Computed values

HSE06 run on a regular Ge-Ge bond with added 2 F near the interface of GeO2 on Ge(001), 1.1 Å into the Ge from interface 1 (remark: one site in one model; shallow levels aren't counted) finished: most stable charge state over the full Ge bandgap = 0.00 e